Simulation summary

We ran RPBE on L12 VPd<sub>3</sub> (remark: not the ground state) and found that its DOS within ~0.2 eV of E<sub>F</sub> is 1.270 states/eV per atom, its average v<sub>F</sub> is 2.216 10⁵ m/s, its spin polarisation near the Fermi level is 84.76 % and its maximum spin magnetic moment on a single atom is 1.437 μB.

When hcp Cd in P63/mmc is calculated with PBE, the lowest q = 0 optical phonon frequency ν<sub>opt</sub> (minus sign if imaginary) is 31.46 cm⁻¹.

When gamma-SnF<sub>2</sub> is calculated with PBEsol, the lowest q = 0 optical phonon frequency ν<sub>opt</sub> (minus sign if imaginary) is 26.05 cm⁻¹, the direction-averaged optical dielectric constant is 3.676, the polarization-averaged long-wavelength refractive index is 1.917 and the n<sub>e</sub> − n<sub>o</sub> is 0.005.

We ran rSCAN on Cs<sub>3</sub>Cu<sub>8</sub>Se<sub>6</sub> in C2/m (ε<sub>biax</sub> = +1% in the (001) plane) (remark: doubtful) and found that its DOS within ~0.4 eV of E<sub>F</sub> is 0.237 states/eV per atom.

We ran PBEsol on PbCdSn2S4 in C2/m (-2.25% biaxial strain in the (100) plane) and found that its volume is 22.9 Å3/atom.

When LuTaO4 in Imm2 is calculated with PBEsol, the formation enthalpy is -3.19 eV per atom.

When CuSbS<sub>2</sub> in R-3m is calculated with RPBE, the DOS within ~0.2 eV of E<sub>F</sub> is 0.151 states/eV per atom and the average v<sub>F</sub> is 4.514 10⁵ m/s.

We ran Stillinger-Weber (force field) on cubic ZnS (ε<sub>biax</sub> = +1% in the (111) plane) and found that its ΔE vs. the undeformed cell is 1.159 meV atom⁻¹ and its mean in-plane stress (negative in compression) is 0.922 GPa.